We ran PBEsol+DMFT on gold replacing silicon (site 2 of 3) in Fe11Si5 (iron silicide) (Pm-3m) (1 out of 10) and found that its largest lasting moment of a d shell in the paramagnet is 2.410 μB and its largest instantaneous moment of a d shell is 2.658 μB.
We ran PBEsol+DMFT on palladium replacing titanium in rhombohedral TiBaO3 (R3m) (1 out of 9) and found that its largest lasting moment of a d shell in the paramagnet is 0.041 μB and its largest instantaneous moment of a d shell is 1.111 μB.
We ran PBEsol+DMFT on titanium replacing chromium (8-fold site) in Cr5BSi3 (P63/mcm) (1 out of 20) and found that its largest lasting moment of a d shell in the paramagnet is 0.558 μB and its largest instantaneous moment of a d shell is 1.958 μB.
When selenium replacing chlorine (2-fold site) in NbCl3I (C2/m) (1 out of 18) is calculated with PBEsol+DMFT, the largest lasting moment of a d shell in the paramagnet is 0.568 μB and the largest instantaneous moment of a d shell is 1.645 μB.
When MnGaB (manganese gallium boride) (Cmmm) is calculated with PBEsol+DMFT, the largest lasting moment of a d shell in the paramagnet is 0.368 μB, the largest instantaneous moment of a d shell is 1.879 μB and the mass enhancement of the quasiparticles is 1.488.
When the (101) facet of TaRh intermetallic (P4/mmm) (4.6 Å thick film) is calculated with PBEsol+DMFT, the largest lasting moment of a d shell in the paramagnet is 0.048 μB, the largest instantaneous moment of a d shell is 1.259 μB and the mass enhancement of the quasiparticles is 1.038.
We ran PBEsol+DMFT on Zn substituting for Ga in Fe4CoGa (P4/mmm) (1 in 4) and found that its largest lasting moment of a d shell in the paramagnet is 2.322 μB and its largest instantaneous moment of a d shell is 2.632 μB.
We ran PBEsol+DMFT on a neutral Ru-on-Ti antisite in TiMnRuSi (F-43m) (32-atom cell) and found that its largest lasting moment of a d shell in the paramagnet is 1.160 μB and its largest instantaneous moment of a d shell is 2.129 μB.
We ran PBEsol+DMFT on Ga substituting for In in D019 Ti3In (P63/mmc) (1 in 6) and found that its largest lasting moment of a d shell in the paramagnet is 0.253 μB and its largest instantaneous moment of a d shell is 1.694 μB.
When the (100) facet of DyMn2Ge2 (dysprosium manganese germanide) (I4/mmm) (7.8 Å thick film) is calculated with PBEsol+DMFT, the largest lasting moment of a d shell in the paramagnet is 3.014 μB and the largest instantaneous moment of a d shell is 3.274 μB.
We ran PBEsol+DMFT on cesium replacing barium in BaFeNiP2 (barium iron nickel phosphide) (Imm2) (1 out of 6) and found that its largest lasting moment of a d shell in the paramagnet is 0.637 μB and its largest instantaneous moment of a d shell is 1.829 μB.
We ran PBEsol+DMFT on the monoclinic Co2NiSe4(001) surface (C2/m) (5.3 Å thick film) and found that its largest lasting moment of a d shell in the paramagnet is 0.347 μB, its largest instantaneous moment of a d shell is 1.501 μB and its mass enhancement of the quasiparticles is 1.367.
We ran PBEsol+DMFT on a neutral vacant strontium site in SrNiSi2 (strontium nickel silicide) (R3m) (32-atom supercell) and found that its largest lasting moment of a d shell in the paramagnet is 0.021 μB and its largest instantaneous moment of a d shell is 0.929 μB.
When Fe4Pt4Ni5 intermetallic (I4/m) is calculated with PBEsol+DMFT, the largest lasting moment of a d shell in the paramagnet is 2.683 μB and the largest instantaneous moment of a d shell is 2.873 μB.
When La2NiGa6 intermetallic (Fm-3m) is calculated with PBEsol+DMFT, the largest lasting moment of a d shell in the paramagnet is 0.033 μB, the largest instantaneous moment of a d shell is 1.000 μB and the mass enhancement of the quasiparticles is 1.054.
We ran PBEsol+DMFT on the (10-11) facet of V6Fe7 intermetallic (R-3m) (3.9 Å thick film) and found that its largest lasting moment of a d shell in the paramagnet is 2.222 μB, its largest instantaneous moment of a d shell is 2.653 μB and its mass enhancement of the quasiparticles is 3.892.
We ran PBEsol+DMFT on TiNbCo4Ag2 intermetallic (P-4m2) and found that its largest lasting moment of a d shell in the paramagnet is 0.330 μB and its largest instantaneous moment of a d shell is 1.767 μB.
When a neutral vacant zinc site in FeZn2Al6 intermetallic (P-62m) (27-atom supercell) is calculated with PBEsol+DMFT, the largest lasting moment of a d shell in the paramagnet is 0.248 μB and the largest instantaneous moment of a d shell is 1.629 μB.
When CoFe3PtNi3 intermetallic (Cm) is calculated with PBEsol+DMFT, the largest lasting moment of a d shell in the paramagnet is 2.215 μB and the largest instantaneous moment of a d shell is 2.586 μB.
When Mn7FeAl8 (I4/mmm) (close pair) is calculated with PBEsol+DMFT, the largest lasting moment of a d shell in the paramagnet is 2.339 μB and the largest instantaneous moment of a d shell is 2.791 μB.
When a film, in (0001) orientation, of MnIr2Al4 intermetallic (~13 Å thick, indexed on the ordered crystal's axes, outermost Al replaced by Ga) is calculated with PBEsol+DMFT, the largest lasting moment of a d shell in the paramagnet is 3.116 μB and the largest instantaneous moment of a d shell is 3.335 μB.
We ran PBEsol+DMFT on MnNi3Ga2 intermetallic (P-3m1) and found that its largest lasting moment of a d shell in the paramagnet is 3.428 μB and its largest instantaneous moment of a d shell is 3.600 μB.
We ran PBEsol+DMFT on Zr6VGa2 intermetallic (P-62m) and found that its largest lasting moment of a d shell in the paramagnet is 0.150 μB, its largest instantaneous moment of a d shell is 1.898 μB and its mass enhancement of the quasiparticles is 1.028.
When the (010) facet of La5CoAu2 intermetallic (Pbam) (18.6 Å thick film) is calculated with PBEsol+DMFT, the largest lasting moment of a d shell in the paramagnet is 0.050 μB, the largest instantaneous moment of a d shell is 1.410 μB and the mass enhancement of the quasiparticles is 1.014.
When Cr2TiTeS5 (Cm) is calculated with PBEsol+DMFT, the largest lasting moment of a d shell in the paramagnet is 2.768 μB and the largest instantaneous moment of a d shell is 3.096 μB.
We ran PBEsol+DMFT on the (001) facet of TiWO3 (titanium tungsten oxide) (C2/m) (13.3 Å thick film) and found that its largest lasting moment of a d shell in the paramagnet is 0.674 μB, its largest instantaneous moment of a d shell is 1.473 μB and its mass enhancement of the quasiparticles is 1.673.
We ran PBEsol+DMFT on the (10-10) facet of La2RuCo3 intermetallic (P63/mmc) (4.4 Å thick film) and found that its largest lasting moment of a d shell in the paramagnet is 1.027 μB, its largest instantaneous moment of a d shell is 1.649 μB and its mass enhancement of the quasiparticles is 2.081.
We ran PBEsol+DMFT on Co2CuNiP2 (cobalt copper nickel phosphide) (P-4m2) and found that its largest lasting moment of a d shell in the paramagnet is 0.109 μB, its largest instantaneous moment of a d shell is 1.381 μB and its mass enhancement of the quasiparticles is 1.278.
When Ni3Fe intermetallic (P4/nmm) is calculated with PBEsol+DMFT, the largest lasting moment of a d shell in the paramagnet is 2.040 μB and the largest instantaneous moment of a d shell is 2.523 μB.
When Ba2CaRuO6 (barium calcium ruthenium oxide) (Fm-3m) is calculated with PBEsol+DMFT (remark: not the ground state), the largest lasting moment of a d shell in the paramagnet is 1.403 μB, the largest instantaneous moment of a d shell is 2.088 μB and the mass enhancement of the quasiparticles is 2.179.
When Ti3Ag3Au intermetallic (Cmcm) is calculated with PBEsol+DMFT, the largest lasting moment of a d shell in the paramagnet is 0.483 μB, the largest instantaneous moment of a d shell is 1.718 μB and the mass enhancement of the quasiparticles is 1.376.
When PdCr2Te4 (palladium chromium telluride) (I41/amd) is calculated with PBEsol+DMFT, the largest lasting moment of a d shell in the paramagnet is 3.179 μB and the largest instantaneous moment of a d shell is 3.429 μB.